First-principles data

formula, symmetry, method, average volume per atom [Å³ per atom]
MgCd2Se3, Imm2, DFT-r2SCAN, 28